First-principles data

At the r2SCAN+rVV10 level, the reaction SiH4(g) → SiH3* + H* (dissociative adsorption; SiH3 goes to the Ge atom and H to the Si atom) at the two atoms of one dimer (bare Si and bare Ge) on otherwise hydrogen-terminated Si(001) 2x1 surface (cell cross-section 2.36 nm² parallel to the surface) shows a Si-Ge bond length of the newly formed bond in the product of 2.37 Å and a H-Si bond length of the newly formed bond in the product of 1.49 Å.
According to r2SCAN+rVV10, the reaction SiH2Cl2(g) → SiH2Cl* + Cl* (dissociative adsorption; the two halves go to facing atoms of two dimer rows) at whichever two nearby dimer atoms give the lowest path (bare Ge and bare Ge) on clean germanium (001) surface with a 2×1 reconstruction (cell cross-section 2.56 nm² parallel to the surface) has a Si-Ge bond length of the newly formed bond in the product of 2.38 Å and a Cl-Ge bond length of the newly formed bond in the product of 2.22 Å.